r2SCAN run on Fe5 Sn1 (P-3m1, trigonal) finished: N(E) within ~0.2 eV of EF = 0.521 states/eV per atom, DOS spin polarization near EF = -34.78 %, largest on-site spin moment = 2.852 Bohr magnetons
GAM run on KRuBi2O6 (R3), -3.6% biaxial strain in the (0001) plane finished: magnetic moment = 0.3 μB per atom